First-principles data

adsorbed Mg monomer on clean W$_{2}$N(001) in the tetragonal β-Mo$_{2}$N-type phase / rev-vdW-DF2 (remark: the surface is metastable, as it has a lower form) / distance to the closest W atom at the energetically most favorable site: 2.91 Å / h$_{ad}$ at the global-minimum site (zero at the clean surface's outermost atom): 1.74 Å / Bader charge in the most favourable adsorption site: 0.98 e / absolute Hirshfeld spin moment of the adatom at its most stable site: 0.00 Bohr magnetons
non-crystalline In–Ga–Zn oxide with [In]:[Ga]:[Zn] = 1:1:2, Ga atom (bonded to 4 O; 3.72 Å from the defect) at an O vacancy holding one H (charge -1; as H on metal; the missing O was bonded to 1 In and 2 Zn; nearest metals Zn at 1.9 Å, Zn at 2.3 Å, Zn at 2.9 Å, In at 2.9 Å and Zn at 3.3 Å) / HSE06 on r2SCAN geometries (remark: such values missed their lab check; a learned potential made the glass; it may ionize in a larger cell; metals trap two of the electrons, and in HSE06 such forms are almost never as stable as charge +1; includes a lasting rearrangement of the glass) / ⁷¹Ga C_Q: 16.0 MHz
ferroelectric Pca2_1 Hf$_{0.5}$Zr$_{0.5}$O$_{2}$(001) film sandwiched between Mo(110) electrodes under short-circuit conditions, 8 cation planes thick, ordered alloy, bcc Mo strained to fit the film, abrupt single-domain model, polarization counted from cubic fluorite, with 1/6 O added for each outermost cation at its top interface, polarized toward the top interface, at the interface that the polarization points away from / r2SCAN+rVV10 (remark: not checked against measurements) / d$_{int}$ (last cation plane of the film to first plane of the electrode): 2.79 Å / intralayer buckling of the electrode's 1st layer: 0.29 Å / Q$_{Bader}$/A of the electrode's nearer half: 3.05 e/nm² / average Bader charge of the film's outermost O atoms: -1.24 e / maximum protrusion of film oxygen beyond the film's outermost cations: 1.48 Å
Rh2Si (space group Pnma), (101) surface, outer planes as cut: Si/Rh/Rh/Si at depths of 0.0/0.4/1.2/1.5 Å, axes: 5.5 × 3.9 × 7.4 Å / rev-vdW-DF2 (remark: not checked against measurements) / electron work function: 4.8 eV
RuSi thermal ALD (RuH$_{2}$(PF$_{3}$)$_{4}$/purge/SiH$_{3}$Cl/purge) on RuSi(110) (CsCl-type, Ru/Si-terminated), doses: 10 Pa for 2 s then 100 Pa for 10 s, with 5 s purges / a mean-field microkinetic model on r2SCAN+rVV10//rev-vdW-DF2 (worse than guessing on published processes) (remark: this model missed its lab check; growth from the precursor alone may be false; some by-products' volatility is assumed; saturation is unsure, as dense layers rebuild the surface; no growth of RuSi, with solid RuP favoured; that may be false, as this functional puts deposition too far uphill) / net Ru GPC at 100 °C: 0.00 atoms/nm² / net Si GPC at 100 °C: 0.00 atoms/nm²
O$_{2}$(ads) on TiN(111) with oxygen termination (1 ML, next nitrogen sites) and an H:O ratio of 1:3 in the terminating layer, H being bound to O, coverage 1.08 per nm², reacted: O2H (with H from the surface, on Ti) / vdW-DF2 (remark: not checked against measurements; an idealized termination; other products may be lower) / energy of reactive adsorption from the gas phase, negative for exothermic adsorption: -3.39 eV
non-crystalline In–Ga–Zn oxide with [In]:[Ga]:[Zn] = 1:3:2, O atom (bonded to 2 In and 2 Ga; 2.46 Å from the defect) at an O vacancy holding one H (charge -1; as H on metal; the missing O was bonded to 1 In, 1 Ga and 2 Zn; nearest metals Zn at 1.4 Å, Ga at 1.6 Å, Zn at 2.3 Å, In at 2.4 Å and Ga at 3.4 Å) / HSE06 on r2SCAN geometries (remark: such values missed their lab check; a learned potential made the glass; it may ionize in a larger cell; metals trap two of the electrons, and in HSE06 such forms are almost never as stable as charge +1) / C_Q(¹⁷O): 2.57 MHz
Ge_2Si≡Ge• centre near the interface of SiO$_{2}$ on relaxed Si$_{0.25}$Ge$_{0.75}$(001), 0.5 Å into the Si0.25Ge0.75 from interface 2, total charge 0, reaction: Ge• + H2 → Ge-H + H / LC-ωPBE (remark: one path at one site in one model; the released atom ends up bonded, not free; more than one step, with one saddle converged; the same calculation in HSE06 missed its lab check) / relative energy of the transition state (zero: separated neutral dangling bond and H$_{2}$ gas molecule): 1.32 eV
anatase modification of TiO$_{2}$, film orientation: (100), biaxial strain: +3%, space group: Imma, No. 74 / DD-PBE0 on r2SCAN+rVV10 geometries (remark: not checked against measurements) / calculated E$_{gap}$: 3.6 eV
Cu (space group No. 225), free-standing 0.72 nm thick (100) film, 4 atomic planes, ordered array of 7.8 Cl adatoms per nm² on the upper surface, at 300 K, current flow in the [001] direction / RPBE on rescaled r2SCAN geometries (remark: not checked against measurements) / conductance per unit width in the ballistic limit: 6.43 G₀/nm / ballistic electrical conductance divided by cross-section area: 0.678 ×10¹⁵ S/m² / ballistic conductance per unit area normalised by its bulk value: 0.645 / electrical conductivity normalized to the bulk value for the same constant relaxation time: 0.445 / ballistic conductance normalized to the clean-film value in the same crystallographic direction: 0.652
Si–N bond-breaking step in wet etching of silicon nitride by aqueous H$_{3}$PO$_{4}$ (SiF-NH at one corner of a Si$_{4}$(NH)$_{6}$ cage cluster, H at the others), 3 additional explicit water molecules, 1 M etchant, associative mechanism / r2SCAN-D4/SMD//B3LYP-D4 (remark: this method missed its lab check; the change with temperature is unreliable; ωB97M-V's Si-N barriers are far below those from measured etch rates) / log10 of the reaction rate per bond in 1/s from the Eyring equation at 80 °C with 1 M etchant: 8.0 / log10 of the reaction rate per bond in 1/s from the Eyring equation at 160 °C with 1 M etchant: 7.1
vacuum-separated Hf$_{0.5}$Zr$_{0.5}$O$_{2}$ (110) slab containing 8 cation planes and constructed from the non-centrosymmetric orthorhombic structure (space group Pca2_1), polar axis: c, ordering: alternate Hf and Zr planes, adsorbate loading per face: 5 H$_{2}$O per 37 Å² / PBEsol on r2SCAN+rVV10 geometries (remark: the same calculation in r2SCAN+rVV10 missed its lab check) / surface formation energy (mean of both faces, relative to the crystal and free H2O at 0 K): -1.0 J/m^2 / total-energy change on adsorption per H$_{2}$O added to the pristine slab (negative if stabilizing): -1.198 eV